DFT results

Task: estimate the r²SCAN result for Mg₇Pd (No. 166).
Answer: shear modulus 23.7 GPa, Young's modulus 61.3 GPa, ν 0.30, mass per unit volume 2.86 g cm⁻³, bulk modulus (K) 50.2 GPa and universal elastic anisotropy index 5.8

Q: What does r²SCAN give for Tl₂PbCr₂O₈ (No. 166)?
A: The shear modulus is 9.7 GPa, the Young's modulus is 26.9 GPa, the ν is 0.39, the mass per unit volume is 6.80 g cm⁻³, the bulk modulus (K) is 39.4 GPa and the universal elastic anisotropy index is 1.2.